Computed values

Q: What does r2SCAN+rVV10 give for monolayer ZrS2 on monolayer GaSe (parallel, AbbA CaB stacking) (stacking sequence read from the bottom up, capital letters denote anions, lattice-matched by strain) (remark: not checked against measurements)?
A: The energy relative to AbbA BcA stacking is 12.96 meV per unit cell, the interlayer spacing between the facing atomic planes is 3.224 Å, the electrostatic potential step (vacuum above minus below) is -5.2 mV, the interlayer shear mode of rigid layers is 12.7 cm-1, the interlayer breathing mode of rigid layers is 30.3 cm-1 and the electron transfer from the lower layer to the upper is 0.38 ×10¹² cm⁻².

Task: estimate the HSE06-D3(BJ) on r2SCAN+rVV10 geometries result for a parallel bilayer of CdI2-type PbCl2 on InSe in AbbA AbC stacking (stacking sequence read from the bottom up, capital letters denote anions, lattice-matched by strain) (remark: not checked against measurements; sensitive to the layer spacing, which this method didn't relax).
Answer: energy relative to AbbA BcA stacking 103.60 meV per unit cell

Task: estimate the r2SCAN+rVV10 result for a parallel bilayer of HfSe2 on GaSe in AbbA AbC stacking (sites lettered from the bottom, anions in capitals, strained to a common lattice) (remark: not checked against measurements).
Answer: energy relative to AbbA BcA stacking 73.09 meV per unit cell, interlayer spacing between the facing atomic planes 3.829 Å and electrostatic potential step (vacuum above minus below) -105.3 mV